Computed values

crystal  symmetry  system  theory  remark  result
bixbyite In2O3  Ia-3  Tc on In's site, on the In site with 6 O neighbours at a mean 2.19 Å, net spin 1 μB at charge +3 and 2 μB at charge +2  HSE06 + one-dimensional multiphonon theory  other routes probably dominate; depends on where the coupling is taken; such values missed their lab check badly, and real capture can be far faster  electron-capture cross section of the +3 charge state at 300 K, direct multiphonon process 4.9e-17 cm²; electron-capture cross section of the +3 charge state at 150 K, direct multiphonon process 3.9e-17 cm²; electron-capture cross section of the +3 charge state at 450 K, direct multiphonon process 6.9e-17 cm²; direct multiphonon rate coefficient for electron capture at T = 300 K into the defect with initial charge q = +3 1.2e-09 cm³/s; E_a of the electron capture cross section around 300 K, defect initially in charge state +3 0.02 eV
α-aluminum(III) oxide  -  C dopant on an Al site, net spin 1 μB at charge 0 and 0 μB at charge -1  DD-r2SCAN + one-dimensional multiphonon theory with HSE06 coupling  it has rearranged away from the named sites; other routes probably dominate; such values missed their lab check badly, and real capture can be far faster  hole trapping cross-section at 300 K, direct multiphonon mechanism, trap charge -1 before capture 1.1e-24 cm²
monoclinic hafnium(IV) oxide  P2₁/c, monoclinic  H interstitial defect paired with a vacancy on the O sublattice, on the O site with 4 Hf neighbours at a mean 2.20 Å, net spin 0 μB at charge -1 and 1 μB at charge -2  HSE06 + one-dimensional multiphonon theory  such values missed their lab check badly, and real capture can be far faster  electron-capture cross section of the -1 charge state at 300 K, direct multiphonon process 4.3e-17 cm²; electron-capture cross section of the -1 charge state at 150 K, direct multiphonon process 5.9e-18 cm²; electron-capture cross section of the -1 charge state at 450 K, direct multiphonon process 1.1e-16 cm²; direct multiphonon rate coefficient for electron capture at T = 300 K into the defect with initial charge q = -1 4e-10 cm³/s; E_a of the electron capture cross section around 300 K, defect initially in charge state -1 0.07 eV
4H-carborundum  -  Si antisite on the C site paired with a Mg dopant on a Si site, on the quasi-cubic site of C and the quasi-cubic site of Si, net spin 1 μB at charge +3 and 2 μB at charge +2  r2SCAN + one-dimensional multiphonon theory with HSE06 coupling  it has rearranged away from the named sites; one charge is never the lowest (negative U); one vibration describes it poorly; from an extrapolated curve; the repulsion is overstated; depends on where the coupling is taken; such values missed their lab check badly, and real capture can be far faster  hole trapping cross-section at 300 K, direct multiphonon mechanism, trap charge +2 before capture 3.1e-21 cm²
wurtzite gallium mononitride  P6₃mc, hexagonal  Zn dopant on a Ga site paired with a Li dopant on a Ga site, net spin 2 μB at charge -1 and 1 μB at charge -2  DD-r2SCAN + one-dimensional multiphonon theory with HSE06 coupling  the pair isn't bound at some charges; from an extrapolated curve; near or past the s-wave limit, so it only shows fast capture; such values missed their lab check badly, and real capture can be far faster  hole trapping cross-section at 300 K, direct multiphonon mechanism, trap charge -2 before capture 2.1e-14 cm²
alpha-quartz silicon(IV) oxide  -  vacancy on the O sublattice paired with an Al dopant on a Si site, net spin 0 μB at charge +1 and 1 μB at charge 0, in a metastable form at charge 0  HSE06 + one-dimensional multiphonon theory  one charge is never the lowest (negative U); one vibration describes it poorly; from an extrapolated curve; near or past the s-wave limit, so it only shows fast capture; such values missed their lab check badly, and real capture can be far faster  electron-capture cross section of the +1 charge state at 300 K, direct multiphonon process 7.9e-12 cm²; electron-capture cross section of the +1 charge state at 150 K, direct multiphonon process 1.6e-11 cm²; electron-capture cross section of the +1 charge state at 450 K, direct multiphonon process 5.1e-12 cm²; direct multiphonon rate coefficient for electron capture at T = 300 K into the defect with initial charge q = +1 0.00013 cm³/s; E_a of the electron capture cross section around 300 K, defect initially in charge state +1 -0.03 eV
rutile TiO2  P42/mnm  Cr on Ti's site, net spin 1 μB at charge +1 and 2 μB at charge 0  r2SCAN + one-dimensional multiphonon theory with HSE06 coupling  depends on the cell's size; other routes probably dominate; such values missed their lab check badly, and real capture can be far faster  electron-capture cross section of the +1 charge state at 300 K, direct multiphonon process 4.3e-20 cm²
wurtzite zinc monoxide  -  vacancy on the O sublattice paired with a S dopant on an O site, net spin 1 μB at charge +1 and 0 μB at charge 0  r2SCAN + one-dimensional multiphonon theory with HSE06 coupling  one charge is never the lowest (negative U); near or past the s-wave limit, so it only shows fast capture; such values missed their lab check badly, and real capture can be far faster  electron-capture cross section of the +1 charge state at 300 K, direct multiphonon process 2.4e-12 cm²
wurtzite aluminium nitride  P6₃mc, hexagonal  H interstitial defect paired with a Ti dopant on an Al site, net spin 0 μB at charge 0 and 1 μB at charge -1  HSE06 + one-dimensional multiphonon theory  such values missed their lab check badly, and real capture can be far faster  electron-capture cross section of the 0 charge state at 300 K, direct multiphonon process 5e-18 cm²; electron-capture cross section of the 0 charge state at 150 K, direct multiphonon process 6.4e-18 cm²; electron-capture cross section of the 0 charge state at 450 K, direct multiphonon process 5.1e-18 cm²; direct multiphonon rate coefficient for electron capture at T = 300 K into the defect with initial charge q = 0 1.1e-10 cm³/s; E_a of the electron capture cross section around 300 K, defect initially in charge state 0 0.00 eV
ordered Hf₀.₅Zr₀.₅O₂  Pc, monoclinic  Si dopant on a Hf site, net spin 1 μB at charge -1 and 0 μB at charge -2  HSE06 + one-dimensional multiphonon theory  such values missed their lab check badly, and real capture can be far faster  electron-capture cross section of the -1 charge state at 300 K, direct multiphonon process 4e-17 cm²; electron-capture cross section of the -1 charge state at 150 K, direct multiphonon process 1e-17 cm²; electron-capture cross section of the -1 charge state at 450 K, direct multiphonon process 7.6e-17 cm²; direct multiphonon rate coefficient for electron capture at T = 300 K into the defect with initial charge q = -1 3.5e-10 cm³/s; E_a of the electron capture cross section around 300 K, defect initially in charge state -1 0.05 eV
diamond cubic Si  Fd-3m  Au on Si's site next to Se on Si's site, net spin 1 μB at charge 0 and 0 μB at charge -1  DD-r2SCAN + one-dimensional multiphonon theory with HSE06 coupling  from an extrapolated curve; such values missed their lab check badly, and real capture can be far faster  electron-capture cross section of the 0 charge state at 300 K, direct multiphonon process 3.2e-15 cm²
indium gallium zinc oxide (InGaZnO₄)  P2/m, monoclinic  F interstitial defect paired with a Li dopant on a Zn site, with its cations ordered, net spin 3 μB at charge +1 and 2 μB at charge 0, in a metastable form at charge 0  DD-r2SCAN + one-dimensional multiphonon theory with HSE06 coupling  the same atoms are lower as another defect; from an extrapolated curve; other routes probably dominate; such values missed their lab check badly, and real capture can be far faster  electron-capture cross section of the +1 charge state at 300 K, direct multiphonon process 2.1e-21 cm²